Simulation summary

compound  symmetry  system  method  remark  N(E) within ~0.2 eV of E_F [states/eV per atom]
ordered Ta0.5Nb0.5Fe2In  R-3m, No. 166  -  RPBE  doubtful  0.182
Hg4SnSeTe4  R3m  on the lattice of Pb4SnSeTe4  PBEsol  doubtful  0.424